Computed values

DFT (r2SCAN) predicts that tetragonal calcium molybdate [P4/nbm] (remark: doubtful) has a hole mass (harmonic mean over directions) of 1.979 m_e.
r²SCAN+D3(BJ)-ATM+SOC predicts that rhombohedral indium monosulfide [R-3m] has a hole mass (harmonic mean over directions) of 0.345 m_e.
PBEsol+D3(BJ) predicts that Zn2Ge2P3As [C2] has a hole mass (harmonic mean over directions) of 0.169 m_e.
DFT (r2SCAN) gives tetragonal AgZn2AlSe4 [I-42m] a hole mass (harmonic mean over directions) of 0.400 m_e.
mBJ gives trigonal Sr5PbTe6 [P-31m] (remark: doubtful) a hole mass (harmonic mean over directions) of 0.635 m_e.
rVV10 predicts that an atomically thin sheet of monoclinic ordered Sr0.5Ca0.5I2 [P2/m] (N = 2 layers) has a hole mass (harmonic mean over directions) of 2.426 m_e.
r²SCAN-L gives CsK2OCl [P4/mbm] a hole mass (harmonic mean over directions) of 0.994 m_e.
DFT-PBEsol predicts that monoclinic Sb2Ge2O7 [C2/m] has a hole mass (harmonic mean over directions) of 1.333 m_e.
DFT (r2SCAN) predicts that tetragonal ordered Cs1.5K0.5TeCl4I2 [P-4m2] has a hole mass (harmonic mean over directions) of 1.366 m_e and a median energy of the optical transitions of 4.980 eV.
DFT (LDA) gives tetragonal BaMgBiH [P4/nmm] a hole mass (harmonic mean over directions) of 0.225 m_e.
rVV10 gives a sheet of InGa2TeSe2 [Cm] (1 layer) a hole mass (harmonic mean over directions) of 0.240 m_e.
optB88-vdW gives an atomically thin sheet of orthorhombic MgTeMoO6 [P21212] (layer count 1) (remark: doubtful) a hole mass (harmonic mean over directions) of 3.075 m_e.
TASK gives pyrochlore scandium disilicate a hole mass (harmonic mean over directions) of 1.461 m_e.
TPSS gives monoclinic ordered Sn0.5Ge0.5Se0.625Te0.375 [Pm] a hole mass (harmonic mean over directions) of 0.368 m_e.
DFT (r2SCAN) gives monoclinic ordered YAgZr0.5Ti0.5S4 [C2/m] a hole mass (harmonic mean over directions) of 0.396 m_e, a median energy of the optical transitions of 3.703 eV and an energy of mixing from YAgZrS4 and YAgTiS4 in the Imma structure of 3.418 meV/atom.
rev-vdW-DF2 gives monoclinic cesium bifluoride [C2/m] (remark: doubtful) a hole mass (harmonic mean over directions) of 3.479 m_e.